Computed values

Au6SnZn8 (R-3), (12-32) surface, slab: large; BEEF-vdW, on RPBE's structures; Cl adsorption energy (BEEF-vdW): -1.02 eV; BEEF-vdW adsorption energy of OH: -0.22 eV; difference in adsorption energies (Cl minus OH) at the BEEF-vdW level: -0.80 eV